B20 ruthenium monosilicide, -1% equibiaxial strain in (111) | PET-MAD-S 1.6 (machine-learned potential) | volume 12.9 Å³/atom
Sc2N (P63mc), +3.6% equibiaxial strain in (11-20) | DFT-PBEsol | volume 16.6 Å³/atom
Zr2V3Cr (R-3m) | DFT (r2SCAN) | density of states within about 0.2 eV of the Fermi level 1.234 states/eV per atom
Ca4AuCu (I422), biaxially strained by +2% in the (001) plane, cell otherwise fixed | SevenNet-0 (machine-learned potential) | energy relative to the unstrained cell 6.222 meV/atom | mean in-plane stress, positive in tension 1.637 GPa